Computed values

crystal, symmetry, system, functional, remark, result
AgCu₂AsTe₄, Pmn2₁, -, r2SCAN, -, electronic DOS in a window of about ±0.4 eV centered on the Fermi energy 0.342 states/eV per atom; Hill-averaged shear modulus G_H 19.06 GPa; Hill Young's modulus E_H 50.91 GPa; Hill-averaged Poisson ratio 0.336; longitudinal wave speed c_L in a polycrystal 3.559 km s⁻¹; transverse acoustic velocity v_T in polycrystalline form 1.771 km s⁻¹
Ba2GeO4, I4/mmm, +2% uniaxial strain along [001], MACE-MPA-0 (machine-learned potential), -, energy relative to the unstrained structure 2.205 meV per atom; uniaxial stress (tension positive) 2.176 GPa
CaPtPb₂O₆, Cmmm, -, LAK, -, calculated VBM–CBM gap 0.00 eV
HfNb₄, C2/m, -, r2SCAN, without LO-TO splitting, highest Γ-point phonon frequency 173 cm-1
In₂SnS₅, P1, same cell size and shape as In₂SnSe₅, PBEsol, without LO-TO splitting, highest Γ-point phonon frequency 360 cm-1
AlB2As3, I-4m2, at 5 GPa, PBEsol, -, cell volume per atom 15.8 Å3/atom
CsWBr6, R-3m, +1.5% biaxial strain in the (0001) plane, LDA, without LO-TO splitting, highest Γ-point phonon frequency 244 cm-1
Ta4Se3S5, P3m1, -, rVV10, -, stiffness matrix element C33 51.13 GPa; stiffness matrix element C44 13.54 GPa; Hill-averaged Poisson ratio 0.237
ScLa, P4/nmm, -, mBEEF, -, cell volume per atom 30.3 Å3/atom
LaPdSi, I4₁md, under uniaxial strain of +0.75% in the [110] direction, r2SCAN+SOC, -, cell volume per atom 22.5 Å3/atom
CuV₂O₆, P1̄, -, r2SCAN, -, cell volume per atom 12.3 Å3/atom
Pt₂S₃Te, P3m1, -, r2SCAN+D3(BJ), -, lattice parameter along the a axis 3.669 angstrom; c-axis length 10.30 angstrom; ρ_calc 8.489 g cm⁻³; mean NN distance 2.458 angstrom
KSrRhF6, P312, "+1.5% biaxial strain in the (11-20) plane, other dimensions held", r2SCAN, -, lowest optical-branch frequency at the BZ center (negative for an imaginary mode) -41.94 cm-1; average high-frequency dielectric constant 2.254; mean long-wavelength refractive index 1.501
Al5As4Sb, R3m, -, HISS+SOC, -, calculated VBM–CBM gap 1.18 eV
BaFe₂Se₄, I4/m, -, SCAN, not the ground state, magnetization M 0.86 μ_B/atom
YScInN₃, P2/m, -, r2SCAN, -, cell volume per atom 12.9 Å3/atom